Li2Na3SbO5 [Cm] by r2SCAN meta-GGA -> theoretical band gap 2.9 eV
TaLi3O4 [C2/m], (010) surface, 7.6 Å thin film by DFT-LDA -> EA 5.2 eV
TiZr3HfN5 [I4mm] by MN15-L -> density of electronic states g(E) within roughly 0.4 eV on either side of the Fermi level 0.339 states/eV per atom
PdPt14Mn [P4/mmm], V_Pt (q = 0) center (site 2 of 5), 32-atom simulation cell by DFT (PBEsol) -> density of electronic states g(E) within roughly 0.4 eV on either side of the Fermi level 1.268 states/eV per atom, spin polarization around the Fermi energy 6.81 %, maximum spin magnetic moment on a single atom 3.884 μ_B
Ti3C2Si [P63/mmc], Mo_Si center, 1 in every 8 substituted by DFT (PBEsol) -> substitution energy 2.6 eV
Hf2NbTe6, neutral Te vacancy (next to 3 Hf) in a sheet, 27-atom cell by v2-sregTM -> work function φ 4.9 eV
Hg2RbF5 [Immm], V_Rb (q = 0) center, 32-atom simulation cell by r2SCAN meta-GGA -> M_tot per cell 1 μ_B, maximum spin magnetic moment on a single atom 0.126 μ_B
CdZn7O8 [Amm2], Ni substituting for Zn (site 1 of 4), 1 in 14 by r2SCAN meta-GGA -> M_tot per cell 2 μ_B, maximum spin magnetic moment on a single atom 1.631 μ_B